Computed values

With LDA, we obtain for BiF6Mg (space group R-3m, No. 166) (under 8 GPa) an average volume per atom of 11.4 Å3/atom.

With LDA (VWN), we obtain for CoSiTa (space group F-43m, No. 216) (remark: doubtful: it includes the strain energy of another functional's geometry) an energy difference ΔE with respect to the Pnma phase of 86.96 meV/atom.

Calculations on TaSi7C8 (space group P3m1) with PBEsol yield a DOS within ~0.4 eV of EF of 0.117 states/eV per atom.

Calculations on Mo3Se2SnTe6 (space group P3m1, No. 156) with r2SCAN+rVV10 yield a mass per unit volume of 7.121 g/cm³, an avg. NN distance rNN of 2.733 angstrom, a lattice constant a of 3.546 angstrom, a lattice parameter c of 28.48 angstrom and an average Sn-site bond length (6 nearest neighbors) of 2.954 angstrom.

Calculations on Pt4Sb6Sr (space group C2/c, No. 15) with MACE-MPA-0 (machine-learned potential) yield a Hill shear modulus of 30.39 GPa, an E_VRH of 81.31 GPa, a Poisson's ratio (Voigt–Reuss–Hill average) of 0.338, a longitudinal acoustic velocity (polycrystalline average) of 3.590 km s⁻¹, a polycrystalline shear wave velocity of 1.776 km s⁻¹ and a Debye temperature (elastic) of 202.9 K.

With PBEsol, we obtain for Co2Fe3Ni2 (space group R3m, No. 160) a mass per unit volume of 9.192 g/cm³, an avg. NN distance rNN of 2.435 angstrom, a lattice constant a of 2.448 angstrom, a lattice parameter c of 42.07 angstrom and an average Fe-site bond length (12 nearest neighbors) of 2.445 angstrom.

Calculations on Cl2OS (space group P2_1/m, No. 11) with RS-DDH yield a computed Eg^dir of 6.365 eV.

In experiments on CdLi2S4Sn (orthorhombic, Pmn21), the band gap is 3.26 eV. With r2SCANh, we obtain for CdLi2S4Sn (space group I-42m, No. 121) a computed energy gap of 3.05 eV.